First-principles data

We ran r2SCAN molecular dynamics on one impact of a neutral 25 eV Kr atom on bare Cu(111) (incident along the normal, on a line that passes 0.71 Å from Cu at the top and 1.90 Å from Cu at the top, slab at 0 K, depths below the host's highest atom, negative above it) (remark: one trajectory, not a mean) and found that its kinetic energy (KE) of the bombarding particle after 1.3 fs is 25.04 eV, its kinetic energy (KE) of the bombarding particle after 9.8 fs is 25.01 eV, its kinetic energy (KE) of the bombarding particle after 18.4 fs is 24.83 eV, its kinetic energy (KE) of the bombarding particle after 27.1 fs is 23.73 eV, its kinetic energy (KE) of the bombarding particle after 36.3 fs is 16.30 eV and its kinetic energy (KE) of the bombarding particle after 40.8 fs is 9.23 eV. We ran r2SCAN molecular dynamics on one impact of a neutral 75 eV Ar atom on bare Mo(110) (incident along the normal, aimed at a point 0.1 Å from the middle of the widest gap between the top atoms, on a line that passes 1.56 Å from Mo at the top and 1.72 Å from Mo at the top, slab at 0 K, depths below the host's highest atom, negative above it) (remark: one trajectory, not a mean) and found that its kinetic energy (KE) of the bombarding particle after 305.7 fs is 2.29 eV. When one impact of a neutral 15 eV Ar atom on pristine MgO(100) (θin = 0°, aimed 0.1 Å from the topmost atom, here O, along a line 0.09 Å from O in the top level and 0.10 Å from Mg 2.1 Å below the top level, surface at 0 K, at peak projectile force) is calculated with r2SCAN molecular dynamics (remark: the total energy wasn't well conserved; one trajectory, not a mean), the projectile's kinetic energy is 6.26 eV. We ran r2SCAN molecular dynamics on one impact of a neutral 50 eV Ar atom on β-Si3N4(0001) with 6.0 F per nm² and 6.0 NH per nm² (incident along the surface normal, aim point 0.1 Å from the topmost Si, trajectory 0.93 Å from F (1.1 Å above the top) and 0.10 Å from Si (0.1 Å below the top), T = 0 K, depth measured down from the topmost host atom (negative above)) (remark: one trajectory, not a mean) and found that its kinetic energy (KE) of the bombarding particle after 26.1 fs is 9.23 eV, its kinetic energy (KE) of the bombarding particle after 39.7 fs is 3.09 eV, its kinetic energy (KE) of the bombarding particle after 58.6 fs is 2.05 eV, its kinetic energy (KE) of the bombarding particle after 76.5 fs is 2.58 eV, its kinetic energy (KE) of the bombarding particle after 93.5 fs is 2.90 eV and its kinetic energy (KE) of the bombarding particle after 110.2 fs is 2.99 eV. We ran r2SCAN molecular dynamics on one impact of a neutral 25 eV Ar atom on surface-fluorinated monoclinic HfO2(-111) (F areal density 18.3 nm⁻²) (incident at 30° from the normal, on a line that passes 1.72 Å from F 1.0 Å above the top and 1.09 Å from Hf 0.5 Å below the top, slab at 0 K, depths below the host's highest atom, negative above it) (remark: one trajectory, not a mean) and found that its kinetic energy (KE) of the bombarding particle after 34.3 fs is 13.59 eV, its kinetic energy (KE) of the bombarding particle after 40.3 fs is 11.27 eV, its kinetic energy (KE) of the bombarding particle after 63.5 fs is 4.57 eV, its kinetic energy (KE) of the bombarding particle after 95.8 fs is 2.94 eV, its kinetic energy (KE) of the bombarding particle after 149.5 fs is 2.78 eV and its kinetic energy (KE) of the bombarding particle after 185.5 fs is 2.79 eV. We ran r2SCAN molecular dynamics on one impact of a neutral 5 eV F atom on (100)-oriented Si slab with a 2×1 reconstruction and every dimer atom singly terminated by Cl (incident along the surface normal, on a trajectory passing 1.91 Å from the Si atom 1.2 Å below the top and 0.14 Å from the Si atom 2.5 Å below the top, substrate at 0 K, depth measured down from the topmost host atom, negative above it) (remark: the total energy wasn't well conserved; one trajectory, not a mean) and found that its kinetic energy (KE) of the bombarding particle after 1.2 fs is 5.46 eV, its kinetic energy (KE) of the bombarding particle after 9.7 fs is 5.47 eV, its kinetic energy (KE) of the bombarding particle after 18.1 fs is 5.46 eV, its kinetic energy (KE) of the bombarding particle after 26.6 fs is 5.52 eV, its kinetic energy (KE) of the bombarding particle after 34.9 fs is 5.84 eV and its kinetic energy (KE) of the bombarding particle after 42.9 fs is 6.57 eV.